First-principles data

r²SCAN + defect scattering theory predicts that an added C atom in CoSi2 [Fm-3m] (having taken the site of one Co, which it pushed off) (remark: not checked against measurements; less reliable, as a host atom has left its site; another form may be the real one; probably only metastable against splitting into two defects) has a residual resistivity increase per at.% of defects, dilute limit of 20.6 μΩ cm per at.%.